First-principles data

| Formula | Symmetry | Case | Theory | Remark | Result |
|---|---|---|---|---|---|
| a single Mn adatom at an A step (with a square microfacet) of Cu(111) | - | - | DFT (PBEsol) | the same calculation in r2SCAN+rVV10 missed its lab check on metal adatoms | adsorption energy at the step's foot, from the free atom (negative if bound) -3.593 eV |
| gallium(III) arsenide (GaAs) | - | sulfur substitutional on arsenic adjacent to a nitrogen substitutional on arsenic, charge 0, spin 1/2, about Cs symmetry, nucleus: S with 4 Ga at 2.42 to 2.72 Å, part of the defect, 2.72 Å from the atom with the most spin | r²SCAN on HSE06 geometries | this charge is never the stable one; probably depends on the cell's size | quadrupole coupling eQVzz/h of ³³S 7.49 MHz; net spin on the atom (in its Voronoi cell) 0.052 electrons |
| α-cristobalite SiO$_2$(101) with a single-silanol density of 4.9 nm⁻² | - | band of the twist of CH2 bonded to two C (the lower in wavenumber of 2 such; one mode per cell) at the reacting site after the step Ru(chd)(CO)3 → Ru(chd)(CO)2* + CO (chd = 1,3-cyclohexadiene), cell area 1.6 nm² | rev-vdW-DF2 | not checked against measurements; the product may have lower forms | infrared intensity (per cell, field normal to the surface) 4.6 km/mol |
| In-Ga-Zn oxide (amorphous, 1:2:1 metal atomic ratio) | - | O atom (bonded to 2 Ga and 1 Zn; 3.89 Å from the defect) at an O vacancy holding one H (charge +1; as H on metal; the missing O was bonded to 2 In, 1 Ga and 1 Zn; nearest metals Zn at 2.0 Å, In at 2.2 Å, In at 2.3 Å, Ga at 2.5 Å and In at 3.3 Å) | r2SCAN meta-GGA | not checked against measurements; a learned potential made the glass; without the cell's charged background, about 0.2 eV higher per unit of positive charge; with the core hole its sign may differ | initial-state O 1s binding-energy shift (relative to its element's mean in the defect-free film) -0.29 eV; initial-state O 1s binding-energy shift (relative to the same atom without the defect) -0.13 eV |
| In-Ga-Zn oxide (amorphous, 3:1:1 metal atomic ratio) | - | O atom (bonded to 2 In and 1 Ga; 2.42 Å from the defect) at interstitial H (charge +1; as a hydroxyl; nearest metals Zn at 2.3 Å, In at 2.6 Å, In at 2.6 Å, In at 2.6 Å and In at 3.0 Å) | HSE06 on r²SCAN geometries | such values missed their lab check; a learned potential made the glass; the structure isn't a minimum in HSE06; includes a lasting rearrangement of the glass; the sign means little, as η is near 1 | quadrupole coupling C_Q of ¹⁷O 4.93 MHz |
| ordered Mg$_{0.75}$Cd$_{0.25}$Te | P-43m, #215 | silicon interstitial defect, ordered alloy, under the most favorable growth conditions for the defect, Δμ_Si = 0 eV relative to the elemental phase | r²SCAN+rVV10 with HSE06 band edges | a lower state may be missing; an unsure finite-size correction; not checked against measurements | formation energy with Fermi level at valence band top (charge +3) 0.42 eV |
| GaSb (F-43m) with Mg on 6.25% of the Ga sites (1.1×10²¹ cm⁻³) | - | periodic array of neutral dopants, at the undoped r2SCAN+rVV10 lattice, no spin-orbit coupling | HSE06 on r²SCAN geometries | not checked against measurements | Fermi level below the valence band edge (undoped host with as many holes in jellium) 0.388 eV |
| niobium disilicide (NbSi$_2$) | P6$_2$22, #180 | Ir dissolved, chemical potentials bounded by the elemental phases or spontaneous vacancy formation, competing compounds not considered | optB86b-vdW on r²SCAN geometries | not checked against measurements | equilibrium activation energy of diffusion as an interstitial, from its most stable site (Nb-rich) 3.51 eV; equilibrium activation energy of diffusion as an interstitial, from its most stable site (Si-rich) 4.39 eV |
| gallium(III) nitride (GaN) | - | fluorine interstitial defect adjacent to a lithium substitutional on gallium, net spin moment: 0 μB for charge -1, 1 μB for charge -2 | HSE06 hybrid DFT | a lower electronic state was found; such energies were too low in their lab check | vertical photoionization energy (electron release from charge -2) 3.18 eV |
| aluminum nitride (AlN) | - | titanium substitutional on aluminum adjacent to a lithium substitutional on aluminum, charge +1, spin 1, about C1 symmetry, nucleus: Al with 4 N at 1.87 to 1.90 Å, 3.18 Å from the atom with the most spin | DD-PBE0 on HSE06 geometries | the ground state is unsure | quadrupole coupling eQVzz/h of ²⁷Al 4.49 MHz; net spin on the atom (in its Voronoi cell) -0.001 electrons |
| the reaction Co(CH3CH(CH2)NC(CH3)NCH(CH3)CH3)* → Co* + CH3CH(CH2)NC(CH3)NCH(CH3)CH3* on Al/Co-terminated CoAl(110) | - | - | harmonic transition-state theory on RPBE//rev-vdW-DF2 | may include the slab's own magnetism; the program warned about an electronic state; the barrier may be far too high, as the path may not begin at the reactant's lowest pose | log10 of the backward rate constant in s⁻¹ (300 °C, per site at unit coverages) 4.9 |
| amorphous Zr2Al2O7 | - | reaction Zr-O + HBr → Zr-Br + H-O of one molecule with one Zr-O bond, at one 2.11 Å bond picked as typical, with the attacked Zr bonded to 7 O, and the leaving O to 1 Al and 2 Zr at angles of 107° and 115° to the bond | PBE0-D3(BJ) on r²SCAN+rVV10 geometries | a learned potential made the glass; the molecule falls apart with no barrier; the attacked bond doesn't fully break | calculated gap of the cell at Γ (in the product) 5.62 eV |
| the aqueous cleavage of the Al-O bond of AlF2(H2O)-OAl(OH)2(H2O) (a cluster model of Al2O3) by HF2⁻ | - | 3 further explicit waters, etchant at 1 mol/L, a path on which the metal first binds the new group | PBE0-D3(BJ)/SMD//B3LYP-D4 | this method missed its lab check; the metal has fewer neighbors than in many solids, so may react far more easily than its film; the metal may hold too few waters; ωB97M-V's barriers on metals are below measured ones; forms with a further bridge, which can be much lower, were left out | Gibbs energy barrier at 25 °C (largest rise from the reactants or any minimum reached first) 31.7 kJ/mol; log10 of the Eyring rate per bond in s⁻¹ (25 °C, 1 mol/L of etchant) 7.2 |
| the gas-phase protolysis SnH(CH3)3 + H2 → SnH2(CH3)2 + CH4 | - | - | PW6B95-D3(BJ)//ωB97X-D3(BJ) | the same calculation in ωB97M-V missed its lab check on activation energies | activation enthalpy at 298 K (from separated reactants, singlet path) 266.3 kJ/mol |
| a regular O atom near the interface of HfO2 on Si(001) | - | 0.0 Å into the Si from interface 1, the upper (001) face of Si against HfO2, total charge +1, reaction: H in a bond of the channel → H on the interface's O | HISS + transition-state theory with a kT/h prefactor | one path at one site in one model; an end point may not be fully relaxed; the products have a lower arrangement; not checked against measurements | log10 of the zero-point-corrected reverse rate per second (at 125 °C) 3.6; log10 of the zero-point-corrected reverse rate per second (at 400 °C) 7.7 |
| the aqueous cleavage of the Sn-O bond of Sn(OH)-OSnOH (a cluster model of SnO) by OH⁻ | - | 3 further explicit waters, etchant at 1 mol/L, hydrolysis | r²SCAN-D4/SMD//B3LYP-D4 | this method missed its lab check; the change with temperature is unreliable; rough, as its top isn't a saddle; the metal has fewer neighbors than in many solids, so may react far more easily than its film; the metal may hold too few waters; ωB97M-V's barriers on metals are below measured ones; forms with a further bridge, which can be much lower, were left out | log10 of the Eyring rate per bond in s⁻¹ (80 °C, 1 mol/L of etchant) 8.5 |